Calculated properties

amorphous InGaZnO4 (cooled at 270 K/ps), In atom (with a share of the trapped electrons; neighbours O at 2.12, 2.19, 2.27, 2.34 and 2.37 Å; nearest metal Ga at 2.76 Å; 2.04 Å from the defect) at an O vacancy (charge 0; the missing O was bonded to 2 In and 1 Ga; nearest metals Ga at 1.1 Å, In at 2.0 Å, In at 3.0 Å, Zn at 3.2 Å and In at 3.6 Å) by HSE06 ΔSCF on r2SCAN geometries (remark: not checked against measurements; a learned potential made the glass; includes a lasting rearrangement of the glass) -> ΔEB(In 3d) with respect to the pristine-film In average -0.29 eV